We ran PBEsol on Cl on P's site in zinc-blende GaP in F-43m (neutral, Cl relaxed off the site) and found that its d(Cl–Ga) for the 2 closest Ga neighboring Cl or its starting site is 2.39 Å and its chlorine–gallium separation for the 3rd to 4th closest Ga atoms in the combined coordination environment of Cl and its starting site is 2.87 Å.